Computed values

hexagonal Ca-Mg-Nb compound CaMg14Nb [P-6m2], neutral magnesium interstitial (Mg_i), relative to the pure elements, supercell of 48 atoms by DFT-r2SCAN (remark: doubtful: it includes the strain energy of another functional's geometry) -> defect formation energy 1.64 eV
Ni6GeSi [P4/mmm], neutral Ge vacancy, 32-atom cell, from the pure elements by PET-OMat-S (machine-learned potential) -> defect formation energy 2.88 eV